DFT results

atomic Cr on a single PtS2 sheet (1T polytype, isolated adatom) was studied in r2SCAN+rVV10, where its distance to the nearest S atom (at the easiest hop's saddle) equals 2.36 Å, its height above the clean surface's outermost atom (at the easiest hop's saddle) equals 1.63 Å, its Bader charge (at the easiest hop's saddle) equals 0.81 e and its magnitude of its Hirshfeld spin moment (at the easiest hop's saddle) equals 4.59 μB.
a single Zn adatom on monolayer WS2 was studied in r2SCAN+rVV10, where its distance to the nearest S atom (at its lowest site) equals 3.39 Å, its height above the clean surface's outermost atom (at its lowest site) equals 2.86 Å, its Bader charge (at its lowest site) equals 0.06 e and its magnitude of its Hirshfeld spin moment (at its lowest site) equals 0.00 μB.